## La5Si2Bi2 in Cmce
r2SCAN+rVV10 results
volume: 31 Å^3/atom

## AgCdAlTe3 (silver cadmium aluminum telluride) in Cc, (010) surface
DFT-r2SCAN results
surface energy σ: 0.2 J/m^2